When an indium-for-tin substitution (site 1 of 2) in MgO$_{10}$Sn$_4$Zn (Amm2) (on 1 of 12 sublattice sites) is calculated with PBE+D3(BJ), the calculated largest energy gap near the Fermi level is 1.150 eV and the calculated E$_{LUMO}$ − E$_{HOMO}$ is 0.000 eV.